{"compound": "NiMnF6", "space_group": "R-3", "system": "temperature: 300", "method": "Boltzmann equation in the hybrid HSE06", "mean width of the phonons, as a share of their frequency, at 300 K by the Boltzmann equation in HSE06 [%]": 2.44, "share of the lattice thermal conductivity that is tunnelling between modes at 300 K by the Boltzmann equation in HSE06 [%]": 4.67}